Computed values

[HSE03] orthorhombic TaPb2ScO6 (Amm2, #38), -2% (001) biaxial strain: calculated minimum direct band gap = 3.699 eV
[HSE06@PBE] PbSnO2, sheet: calculated minimum direct band gap = 3.430 eV
[revPBE+D3(BJ)] Al2SeS (P-6m2): calculated minimum direct band gap = 2.338 eV
[PW91] rhombohedral Sr2NH (strontium nitride hydride) (R-3m, #166): calculated minimum direct band gap = 1.808 eV
[GLLB-SC] ordered Bi2S1.5Se1.5, atomically thin sheet: calculated minimum direct band gap = 2.228 eV
[HSE06] tetragonal SnZrPb2O6 (P4mm, #99): calculated minimum direct band gap = 3.771 eV
[GW (G0W0@PBE)] orthorhombic ordered AlP0.25As0.75 (Pmm2, #25): calculated minimum direct band gap = 2.045 eV
[r2SCAN] Sr2AlTaO6 (P4/mmm), +1.5% biaxial strain in the (001) plane: calculated minimum direct band gap = 1.976 eV